We ran HSE06 on Be4Mn2B2O11 (Cc) and found that its ΔEf is -2.31 eV/atom. When a (111) slab of Co8NiGe (Cmmm) is calculated with r2SCAN, the E_surf is 2.32 J m-2. We ran r²SCANh on Be7B2C3 (P6_3mc) and found that its ΔEf is -0.11 eV/atom. We ran r2SCAN on Sc4Co3NiIn2 (Amm2) and found that its shear elastic modulus is 48 GPa and its Young's modulus of elasticity is 122 GPa. When FeScSe3 (Cmc21) is calculated with r²SCAN+rVV10, the ρ is 4.62 g/cm3, the energy relative to the most stable decomposition products is 65 meV per atom and the atomisation energy per atom is 4.56 eV/atom. When CaMnSeO4 (P4/mmm) is calculated with r²SCAN+U, the magnetization M is 0.00 μB per atom. When CuV2Se4 (Fd-3m) is calculated with r2SCAN, the ΔEf is -0.77 eV/atom. When FeSi3 (Imma) is calculated with r2SCAN, the ρ is 4.38 g/cm3, the energy relative to the most stable decomposition products is 82 meV per atom, the atomisation energy per atom is 4.80 eV/atom and the total DOS at the Fermi energy is 0.28 per eV per atom. When a (0001) slab of Mn3Fe (R-3m) is calculated with r2SCAN, the E_surf is 2.06 J m-2. When Ti6MnAs (Pm-3) (double counting: fixed, bands: pbesol, kelvin: 600) is calculated with PBEsol+DMFT at 600 K with a fixed double counting, the smaller of the magnetic-ion shares of the valence and conduction band edge states in DMFT, taken as 0 when no gap exists or a wide band sets it is 0.00 %. We ran r2SCAN on NbVCr2Al2 (P-3m1) and found that its ΔEf is -0.16 eV/atom. We ran r2SCAN on Pd2AuGaO5 (Amm2) and found that its ΔEf is -0.84 eV/atom.